Computed values

HSE06 gives HfTiMo2 in P4/mmm a bulk modulus of 122 GPa.

MACE-MPA-0 (machine-learned potential) predicts that Mg3Y4Al in P4/mmm has a bulk modulus of 46 GPa.

PET-MAD-S 1.6 (machine-learned potential) gives Cd3Sn3Se2Te4 in C2/m, #12 a bulk modulus of 41 GPa.

MACE-MPA-0 (machine-learned potential) gives Rh2NiAl intermetallic in P4/mmm, #123 a bulk modulus of 203 GPa.

PET-OMat-S (machine-learned potential) predicts that Ti3MoN2 in Imm2 has a bulk modulus of 180 GPa.

PBEsol predicts that Ge3Si6C in Cm has a bulk modulus of 96 GPa.

PBEsol predicts that TaNb3V in Cm has a bulk modulus of 188 GPa.

PET-MAD-S 1.6 (machine-learned potential) gives TiRu5Al4 intermetallic in P4/mmm, #123 a bulk modulus of 198 GPa.

PET-OMAD-S (machine-learned potential) gives TiNb2MoN4 (titanium niobium molybdenum nitride) in Pmm2, #25 a bulk modulus of 298 GPa.

HSE06 gives LaNiRuSn2 in I-4m2 a bulk modulus of 105 GPa.

PET-OMAD-S (machine-learned potential) predicts that SrMgZn2Ga intermetallic in Imm2, #44 has a bulk modulus of 46 GPa.

rigid-ion Morse (force field) gives SrCaSc4O8 (strontium calcium scandium oxide) in F-43m, #216 a bulk modulus of 139 GPa.

PET-OMAD-S (machine-learned potential) predicts that Au2InSn intermetallic in R3m, #160 has a bulk modulus of 78 GPa.

PBEsol gives BeAl2SiAs4 in I-42m, #121 a bulk modulus of 76 GPa.

PBEsol gives Sc3Ru2Cd intermetallic in P4/mmm, #123 a bulk modulus of 111 GPa.

rVV10 gives SnGeBi2Te5 in R3m, #160 a bulk modulus of 31 GPa.